DFT results

rev-vdW-DF2//r2SCAN+rVV10 predicts that the reaction N-H* + GeF4 → N-GeF3* + HF (first ligand exchange) on β-Si$_3$N$_4$(0001) slab with 6.0 NH$_2$ and 6.0 NH surface sites per nm² (1.50 nm² supercell) (remark: r2SCAN+rVV10 missed its lab check on barriers) has an activation barrier (from the adsorbed state) of 0.91 eV, a transition-state energy (relative to the separated reactants) of -0.44 eV, a reverse barrier (from the adsorbed products) of 0.16 eV and an overall barrier (largest rise from any state to a later one, desorption included) of 0.99 eV.
rev-vdW-DF2//r2SCAN+rVV10 gives the reaction O-AlMeCl* + H → O-AlCl(CH2)* + H2 (hydrogen abstraction by a radical; following O-H* + AlMe2Cl → O-AlMeCl* + CH4; the grafted Al is bonded to one O and one OH of the surface) on (101) surface of α-cristobalite SiO$_2$ with 4.9 Q³ silanols per nm² (1.63 nm² supercell) (remark: not checked against measurements) an activation barrier (from the adsorbed state) of 0.10 eV, a transition-state energy (relative to the separated reactants) of 0.04 eV, a reverse barrier (from the adsorbed products) of 0.30 eV and an overall barrier (largest rise from any state to a later one, desorption included) of 0.10 eV.